According to r2SCAN+rVV10, antipolar orthorhombic Pbca Hf0.5Zr0.5O2 (clamped to the polar phase's (101) plane at -2% biaxial strain, in its own lowest orientation, one quasi-random Hf16Zr16O64 cell) (remark: not checked against measurements) has an energy relative to the polar Pca21 film of -26.5 meV per formula unit. According to HSE06 on r2SCAN+rVV10 geometries, HfO2 in the antipolar Pbca structure with a cation-site Ti doping level of 12.5% (clamped to the polar phase's (001) plane at 0% biaxial strain, in its own lowest orientation, one quasi-random Hf28Ti4O64 cell) (remark: not checked against measurements) has an energy relative to the polar Pca21 film of -5.5 meV per formula unit. According to LDA, antipolar orthorhombic (Pbca) ZrO2 with Sn on 6.25% of the cation sites (clamped to the polar phase's (111) plane at -2% biaxial strain, in its own lowest orientation, one quasi-random Zr30Sn2O64 cell) (remark: not checked against measurements) has an energy relative to the polar Pca21 film of -21.3 meV per formula unit. At the LDA level, monoclinic P21/c HfO2 with 6.25% cation-site La doping and 1.56% of O sites vacant for charge compensation (clamped to the polar phase's (111) plane at -3% biaxial strain, in its own lowest orientation, one quasi-random Hf30La2O63 cell) (remark: not checked against measurements) shows an energy relative to the polar Pca21 film of 23.5 meV per formula unit.